DFT results

We ran PBE+D3(BJ) on Al3B5N8 [P3m1, no. 156] and found that its density of states within about 0.4 eV of the Fermi level is 0.183 states/eV per atom. We ran PBEsol on MnCoGeSi [P21, no. 4] ((001) in-plane biaxial strain of +1%) and found that its longest distance from Mn to its first shell of neighbours is 2.877 Å and its strain normal to the (001) plane is -0.655 %.